DFT results

Formula	Space group	Case	Theory	Remark	Compression modulus [GPa]	experimental value
Sn3P4	P63/m	-	DFT-LDA	-	45	-
cubic TiN (titanium nitride)	Fm-3m	using the HfN cell parameters	PET-MAD-S 1.6 (machine-learned potential)	-	113	unstrained TiN (rock-salt, Fm-3m): bulk modulus 318 GPa
Au	Fm-3m	-	r²SCAN+rVV10	-	166	bulk modulus 166 GPa (fcc)
trigonal Ti3Mo3Al2C4 (titanium molybdenum aluminum carbide)	P-3m1	-	SevenNet-l3i5 (machine-learned potential)	-	182	-
hexagonal ordered InGa0.5Al0.5O3	P-6m2	-	MACE-MPA-0 (machine-learned potential)	-	168	-
rhombohedral GaAlNP	R3m	-	PET-OMat-S (machine-learned potential)	-	107	-
VMn2Si	Fm-3m	-	DFT (PBEsol)	-	252	-
tetragonal Pt-In compound PtIn2	I4/mcm	-	DFT (PBE)	-	90	-
orthorhombic NiPdGeSi	Pmn2_1	-	SevenNet-0 (machine-learned potential)	doubtful: it relaxed to a cell whose proportions differ from the given one's by over 8%	140	-
cubic LiMgF3 (lithium magnesium fluoride)	Pm-3m	-	DFT (PBEsol)	-	75	-
trigonal Cu-In-Sn compound CuInSn	P3m1	-	PET-OMat-S (machine-learned potential)	-	50	-
monoclinic Ga3Al4PAs6	Cm	-	PET-MAD-S 1.6 (machine-learned potential)	-	68	-
GeSnSeTe	R3m	-	PET-OMat-S (machine-learned potential)	-	29	-
WMoRh6	P-6m2	-	MACE-MPA-0 (machine-learned potential)	-	315	-
rhombohedral Mn-Fe compound MnFe3	R-3m	-	PET-OMat-S (machine-learned potential)	-	170	-
monoclinic ordered Mg0.25Cd0.75S0.75Se0.25	Pm	-	PET-MAD-S 1.6 (machine-learned potential)	-	57	-